Computed values

DFT-r2SCAN run on ordered MoSe1.5S0.5 (P3m1) finished: electron-phonon contribution to the band gap temperature coefficient at 300 K (fixed lattice) = -0.19 meV/K, zero-point vibrational correction to the bandgap without lattice expansion = -34 meV, fixed-lattice el-ph ΔEg(300 K) including ZPR = -70 meV
DFT-r2SCAN run on Al4B6O15 (R3) finished: electron-phonon contribution to the band gap temperature coefficient at 300 K (fixed lattice) = -0.61 meV/K, zero-point vibrational correction to the bandgap without lattice expansion = -957 meV, fixed-lattice el-ph ΔEg(300 K) including ZPR = -1039 meV
DFT-r2SCAN run on TcP3 (Pnma) finished: electron-phonon contribution to the band gap temperature coefficient at 300 K (fixed lattice) = -0.25 meV/K, zero-point vibrational correction to the bandgap without lattice expansion = -66 meV, fixed-lattice el-ph ΔEg(300 K) including ZPR = -108 meV
DFT-r2SCAN run on zinc orthovanadate (C2/c) finished: dE_g/dT at 300 K = -0.70 meV/K, zero-point renormalisation (ZPR) of Eg = -505 meV, ΔEg at 300 K relative to the static-lattice gap = -626 meV, temperature-induced bandgap shift from 0 K to 300 K = -121 meV, mean ε∞ = 4.10
DFT-r2SCAN run on ordered CdTe0.25Se0.75 (P-43m) finished: thermal expansion contribution to the band gap temperature coefficient at 300 K = -0.03 meV/K, implicit (lattice dilation) part of the zero-point bandgap correction = -6 meV, lattice-expansion term of the band-gap renormalisation at 300 K = -10 meV
DFT-r2SCAN run on aluminum nitride (F-43m) finished: thermal expansion contribution to the band gap temperature coefficient at 300 K = -0.01 meV/K, implicit (lattice dilation) part of the zero-point bandgap correction = -7 meV, lattice-expansion term of the band-gap renormalisation at 300 K = -8 meV
DFT-r2SCAN run on CuBe2GaSe4 (I-42m) finished: thermal expansion contribution to the band gap temperature coefficient at 300 K = -0.01 meV/K, implicit (lattice dilation) part of the zero-point bandgap correction = 0.00 meV, lattice-expansion term of the band-gap renormalisation at 300 K = -2 meV
DFT-r2SCAN run on Ag2SiS3 (P2_1/c) finished: electron-phonon contribution to the band gap temperature coefficient at 300 K (fixed lattice) = -0.51 meV/K, zero-point vibrational correction to the bandgap without lattice expansion = -117 meV, fixed-lattice el-ph ΔEg(300 K) including ZPR = -228 meV
DFT-r2SCAN run on Cu2InBS4 (I-4) finished: thermal expansion contribution to the band gap temperature coefficient at 300 K = -0.13 meV/K, implicit (lattice dilation) part of the zero-point bandgap correction = -38 meV, lattice-expansion term of the band-gap renormalisation at 300 K = -60 meV
DFT-r2SCAN run on NaHg2O2I (P6_222) finished: electron-phonon contribution to the band gap temperature coefficient at 300 K (fixed lattice) = -0.66 meV/K, zero-point vibrational correction to the bandgap without lattice expansion = -161 meV, fixed-lattice el-ph ΔEg(300 K) including ZPR = -309 meV
DFT-r2SCAN run on Ta3N5 (Cmcm) finished: thermal expansion contribution to the band gap temperature coefficient at 300 K = -0.04 meV/K, implicit (lattice dilation) part of the zero-point bandgap correction = -8 meV, lattice-expansion term of the band-gap renormalisation at 300 K = -16 meV
DFT-r2SCAN run on Ca5Al2Sb6 (Pbam) finished: electron-phonon contribution to the band gap temperature coefficient at 300 K (fixed lattice) = -0.19 meV/K, zero-point vibrational correction to the bandgap without lattice expansion = -46 meV, fixed-lattice el-ph ΔEg(300 K) including ZPR = -81 meV
DFT-r2SCAN run on Ga2TeS2 (I41md) finished: dE_g/dT at 300 K = -0.82 meV/K, zero-point renormalisation (ZPR) of Eg = -131 meV, ΔEg at 300 K relative to the static-lattice gap = -306 meV, temperature-induced bandgap shift from 0 K to 300 K = -175 meV, mean ε∞ = 6.00
DFT-r2SCAN run on Zn2InPN4 (Pmn2_1) finished: dE_g/dT at 300 K = -0.42 meV/K, zero-point renormalisation (ZPR) of Eg = -266 meV, ΔEg at 300 K relative to the static-lattice gap = -334 meV, temperature-induced bandgap shift from 0 K to 300 K = -68 meV, mean ε∞ = 5.40
DFT-r2SCAN run on Ag2InAlTe4 (I-4) finished: thermal expansion contribution to the band gap temperature coefficient at 300 K = -0.06 meV/K, implicit (lattice dilation) part of the zero-point bandgap correction = -12 meV, lattice-expansion term of the band-gap renormalisation at 300 K = -21 meV
DFT-r2SCAN run on Sr2Hf3O8 (C2/m) finished: thermal expansion contribution to the band gap temperature coefficient at 300 K = 0.00 meV/K, implicit (lattice dilation) part of the zero-point bandgap correction = -1 meV, lattice-expansion term of the band-gap renormalisation at 300 K = 0.00 meV